DFT results

Q: What does r2SCAN give for S on O's site next to Sr on Hf's site in monoclinic HfO2 (P21/c) (charge +2, on the O site with 3 Hf at 2.04 to 2.14 Å) (remark: such values missed their lab check)?
A: The initial-state shift in O 1s core-electron binding energy (ΔCEBE) from its perfect-crystal value, for a single atom 3.4 Å from the defect center is -0.10 eV, the initial-state contribution to the O 1s XPS binding-energy shift from the pristine crystal, averaged over 2 atoms 4.0 Å from the defect centre is 0.65 eV, the initial-state shift in O 1s core-electron binding energy (ΔCEBE) from its perfect-crystal value, for a single atom 4.1 Å from the defect center is 0.50 eV, the initial-state shift in O 1s core-electron binding energy (ΔCEBE) from its perfect-crystal value, for a single atom 4.6 Å from the defect center is 0.77 eV and the initial-state shift in O 1s core-electron binding energy (ΔCEBE) from its perfect-crystal value, for a single atom 5.6 Å from the defect center is 0.87 eV.